DFT results

With rev-vdW-DF2, we obtain for an ordered monolayer of the aminosilane C12H29NSi (O-H* + R-SiMe2(NMe2) → O-SiMe2R* + HNMe2, R = octyl) on hydroxylated wurtzite ZnO(0001), with 5.6 bridging OH per nm² (molecular coverage 2.77 nm⁻², 1 per periodic cell) (remark: this kind of calculation missed its lab check; the polar slab has an unscreened field) a ML thickness (top atom of uncoated substrate to top atom of film, leaving out H) of 7.5 Å.